Simulation summary

Q: What does DFT-LDA give for K3SF (Pm-3m)?
A: The heat of formation is -2.0 eV per atom.

Q: What does r2SCAN meta-GGA give for YAuAg (I4mm)?
A: The heat of formation is -0.7 eV per atom.

Task: estimate the GGA-PBEsol result for CrAlF6 (P4/mmm) (P4/mmm chemical order, 33% hetero-pairs).
Answer: highest spin moment of any atom 2.444 μ_B and total-energy difference E − E(ordered Fm-3m) 18.59 meV/atom

Task: estimate the r2SCAN meta-GGA result for ordered Hf0.75Zr0.25O2 (I-42m) (+1% (001) biaxial strain).
Answer: elastic strain energy 4.114 meV/atom and ⟨σ_∥⟩ (tension positive) 5.836 GPa

Q: What does r²SCAN+D3(BJ) give for Sn4H6Cl10Ge4 (P-1)?
A: The average electron effective mass is 0.88 m₀.

Task: estimate the SevenNet-l3i5 (machine-learned potential) result for Mn2CoInN (P4/mmm).
Answer: heat of formation -0.2 eV per atom

Task: estimate the HSE06 hybrid DFT result for Cr2TaNbC4 (Cmmm) (remark: doubtful: it includes the strain energy of another functional's geometry).
Answer: total-energy difference E − E(ordered P2/m) 8.222 meV/atom

Task: estimate the M06-SX result for Zn2ScPd3 (P4/mmm).
Answer: calculated bandgap 0.0 eV

Task: estimate the SevenNet-0 (machine-learned potential) result for TaRhCoCd (I-4m2) (remark: doubtful: it relaxed to a cell whose proportions differ from the given one's by over 8%).
Answer: lowest Γ-point phonon frequency excluding acoustic modes (imaginary reported as negative) 78.83 1/cm

Task: estimate the HSE06 hybrid DFT result for C14 TiCr2 (-2% (0001) biaxial strain).
Answer: density of states N(E) averaged over approximately E_F ± 0.4 eV 0.451 states/eV per atom, elastic strain energy 11.83 meV/atom and ⟨σ_∥⟩ (tension positive) -7.255 GPa

Q: What does r²SCAN+D3(BJ)-ATM give for AgSbS16F6 (C2/c) (under an applied pressure of 1 GPa) (remark: doubtful)?
A: The average electron effective mass is 1.82 m₀.

Task: estimate the HSE06 hybrid DFT result for GaAl3BP5 (R3m) (+1% biaxial strain in (10-10), no Poisson relaxation).
Answer: calculated bandgap 1.8 eV